Simulation summary

r2SCAN+rVV10 gives an N atom (bonded to O of the surface) of reacted NF3 (split into NO (with O from the slab, with no bond to the surface) and 3 × F (on Ga)) on pristine β-Ga2O3(010) (coverage 0.73 per nm²) (remark: the surface is metastable, as it has a lower form; other products may be lower) a bond length N-O (to the surface) of 1.12 Å and a height above the adsorbate-free surface's top heavy atom of 1.3 Å.